Calculated properties

substrate-free HfO₂ film with a thickness of 3 cation layers, cut parallel to the (111) plane of the polar Pca21 crystal, polar axis ∥ c, surface O-to-F exchange (2 F per O) at a coverage of 4 exchanged O per 45 Å² on each face
functional: HSE06 on r2SCAN+rVV10 geometries
remark: not checked against measurements
E(parent bulk) − E(monoclinic P21/c bulk): 72.4 meV per cation

a free-standing (100) film of 6 cation layers cut from cubic (Fm-3m) ZrO2, with 1 H2O taken up on each face per 26 Å² cell
functional: LDA on r2SCAN+rVV10 geometries
remark: not checked against measurements
E(parent bulk) − E(monoclinic P21/c bulk): 94.9 meV per cation